{"compound": "Th5CoSb3", "space_group": "P63/mcm", "method": "r2SCAN+rVV10", "remark": "the magnetic order is undecided", "net moment [μB/atom]": 0.0}
{"compound": "ThIr2Ge2", "space_group": "P4/nmm, No. 129", "method": "r²SCAN", "net moment [μB/atom]": 0.0}
{"compound": "BaGeTeO6", "space_group": "P-6c2", "method": "r²SCAN", "net moment [μB/atom]": 0.0}
{"compound": "Sc8Se3S4", "space_group": "C2/m, No. 12", "method": "r²SCAN", "net moment [μB/atom]": 0.0}
{"compound": "Ga2AlN3", "space_group": "Imm2, No. 44", "method": "r2SCANh", "net moment [μB/atom]": 0.0}
{"compound": "AgSeCN", "space_group": "R3m, No. 160", "method": "HSE", "net moment [μB/atom]": 0.0}
{"compound": "monoclinic Sr2MnMoO6", "method": "r2SCAN+U", "net moment [μB/atom]": 0.0}
{"compound": "Ac3GeSe2", "space_group": "Immm, No. 71", "method": "r²SCAN", "net moment [μB/atom]": 0.0}
{"compound": "Hf2SnSb3", "space_group": "P-4m2, No. 115", "method": "r2SCAN+rVV10", "net moment [μB/atom]": 0.0}
{"compound": "Y2NS", "space_group": "R-3m, No. 166", "method": "r2SCANh", "net moment [μB/atom]": 0.0}
{"compound": "eulytite (Bi4Si3O12)", "method": "r2SCAN+rVV10", "net moment [μB/atom]": 0.0}
{"compound": "zinc-blende GaN", "space_group": "F-43m", "method": "HSE", "net moment [μB/atom]": 0.0}
{"compound": "Ba2ZnSb2", "space_group": "Ibam, No. 72", "method": "r²SCAN", "net moment [μB/atom]": 0.0}
{"compound": "LaIn5", "space_group": "Immm, No. 71", "method": "r²SCAN", "net moment [μB/atom]": 0.0}
{"compound": "cubic PbZrO3", "space_group": "Pm-3m, No. 221", "method": "PBE0", "net moment [μB/atom]": 0.0}
{"compound": "ScHf4N5", "space_group": "R-3m, No. 166", "method": "r²SCAN", "net moment [μB/atom]": 0.0}
{"compound": "Ag2CdO4", "space_group": "I4_1/amd, No. 141", "method": "r2SCAN+U", "net moment [μB/atom]": 0.0}
{"compound": "gamma-TeO2", "method": "HSE", "net moment [μB/atom]": 0.0}
{"compound": "MgInGaO4", "space_group": "R3m, No. 160", "method": "r2SCANh", "net moment [μB/atom]": 0.0}
{"compound": "Pt4B3", "space_group": "C2/c", "method": "r²SCAN", "net moment [μB/atom]": 0.0}
{"compound": "Hg3ZrSe2Cl6", "space_group": "P2_1/c, No. 14", "method": "r2SCAN+rVV10", "net moment [μB/atom]": 0.0}
{"compound": "Na2Ba3", "space_group": "I4/mmm, No. 139", "method": "r2SCAN+rVV10", "net moment [μB/atom]": 0.0}
{"compound": "Ca2ZnN2", "space_group": "I4/mmm, No. 139", "method": "HSE", "net moment [μB/atom]": 0.0}
{"compound": "MgPdZn2", "space_group": "I4/mmm, No. 139", "method": "r2SCAN+rVV10", "net moment [μB/atom]": 0.0}
{"compound": "Sr2Hf3O8", "space_group": "C2/m, No. 12", "method": "HSE", "net moment [μB/atom]": 0.0}
{"compound": "Ge4Te3Se", "space_group": "P2/c", "method": "r2SCAN+rVV10", "net moment [μB/atom]": 0.0}
{"compound": "Sr3TiTa4O15", "space_group": "Pc, No. 7", "method": "r²SCAN", "net moment [μB/atom]": 0.0}
{"compound": "K2Sc3Te6", "space_group": "C2/m, No. 12", "method": "r2SCAN+rVV10", "net moment [μB/atom]": 0.0}
{"compound": "Nd5AsTe4", "space_group": "R-3m, No. 166", "method": "r2SCAN+rVV10", "remark": "4f moments left out", "net moment [μB/atom]": 0.0}
{"compound": "ZrFe3Si2", "space_group": "P6/mmm", "method": "r²SCAN", "net moment [μB/atom]": 0.0}
{"compound": "half-Heusler TiNiSb", "method": "r2SCAN+rVV10", "net moment [μB/atom]": 0.0}
{"compound": "CuMg4O2(AsO4)2", "space_group": "P-1, No. 2", "method": "r2SCAN+U", "net moment [μB/atom]": 0.0}